DFT results

According to LDA, wz-AlN ((0001) film with εxx = εyy = 0% in the film plane, single domain) (remark: not checked against measurements) has an e33 of 1.65 C/m², an e31 of -0.67 C/m², an e15 of -0.36 C/m² and an e31,eff of a substrate-clamped thin film of -1.17 C/m².
At the HSE06 on r²SCAN geometries level, an O atom (bonded to 2 In and 2 Zn; 2.98 Å from the defect) at an O vacancy holding one H (charge -1; as H on metal; the missing O was bonded to 1 In, 1 Ga and 1 Zn; nearest metals In at 1.6 Å, Ga at 1.7 Å, Zn at 2.5 Å, Zn at 2.7 Å and Ga at 3.7 Å) in amorphous InGaZnO4 (remark: such values missed their lab check; a learned potential made the glass; metals trap two of the electrons, and in HSE06 such forms are almost never as stable as charge +1; the sign means little, as η is near 1) shows a C_Q(¹⁷O) of -1.09 MHz.
At the r2SCAN level, B at a vacancy trap on the Si sublattice of RhSi in #62 (B with 6 Rh and 2 Si neighbors, incl. vacancy formation, μ_B from α-rhombohedral B, μ_Si from pure Si) (remark: not checked against measurements) shows an energy of solution ΔE_sol (ZPE not included) of 2.03 eV.
According to ωB97M-V//ωB97X-D3(BJ), the gas-phase dissociation Al(vinyl)Cl⁻ → AlCl + C2H3⁻ (remark: not checked against measurements) has an energy of dissociation at 0 K of 2.69 eV.
According to LAK on r²SCAN geometries, a Ga atom (neighbours O at 1.88, 1.92, 1.92, 1.99 and 2.00 Å; nearest metal Ga at 2.72 Å; 3.74 Å from the defect) at an O vacancy (charge +1; the missing O was bonded to 2 Ga and 1 Zn; nearest metals Ga at 1.9 Å, Ga at 2.0 Å, Zn at 2.5 Å, Ga at 3.0 Å and Ga at 3.2 Å) in amorphous oxide of Ga and Zn in the atomic ratio 5:1 (remark: not checked against measurements; a learned potential made the glass; the isotropic part lacks core polarization; this form is never the stable one in HSE06) has a ⁶⁹Ga isotropic hyperfine coupling constant of 29.8 MHz, a ⁶⁹Ga principal HFCC (smallest in magnitude) of 28.6 MHz, a ⁶⁹Ga HFC tensor principal value of intermediate magnitude of 29.0 MHz and a ⁶⁹Ga hyperfine tensor eigenvalue of greatest magnitude of 31.9 MHz.
At the r²SCAN on HSE06 geometries level, an interstitial Hf atom (Hf_{i}) in diamond cubic Si in #227 (charge 0, spin 1, about C3v symmetry, nucleus: Si with 4 Si at 2.34 to 2.46 Å and 1 Hf at 2.77 Å, 2.77 Å from the atom with the most spin, mean of 3 alike) (remark: the ground state is unsure; sensitive to the k-mesh) shows a Voronoi spin population of the atom of 0.123 electrons.
At the r²SCAN on r²SCAN+rVV10 geometries level, intact adsorbed SiH3(NMe2) on RuAl(110) (clean surface) (adsorption density 1.00 nm⁻²) (remark: at best metastable, as a reacted form is lower) shows a work function after adsorption of 3.87 eV.
According to LDA, (Zn, Zr)-codoped w-GaN with Zn on 16.7% and Zr on 16.7% of cation sites (zero stress, one Ga32Zn8Zr8N48 special quasirandom structure (SQS)) (remark: not checked against measurements) has a thickness coupling coefficient kt² of 9.2 %.